Computed values

Compound; Symmetry; System; Functional; Remark; Result
Ni6BSn2; Fm-3m; -; optB86b-vdW; -; average DOS within approximately ±0.4 eV of the Fermi level 0.585 states/eV per atom
TaNbNi; Fmmm; Mn dopant on a Ni site, 1 in 12; BEEF-vdW; -; average DOS within approximately ±0.4 eV of the Fermi level 1.038 states/eV per atom
WAu9Sn2; P1; close pair; r2SCAN; -; average DOS within approximately ±0.4 eV of the Fermi level 0.380 states/eV per atom
Ac2VAlO6; Fm-3m; Cd dopant on an Al site, 1 in 4; r2SCAN; doubtful: the run may have ended in a false, metastable or unconverged electronic or spin state; "average DOS within approximately ±0.4 eV of the Fermi level 0.282 states/eV per atom; electron spin polarization in an energy window around E_F 100 %"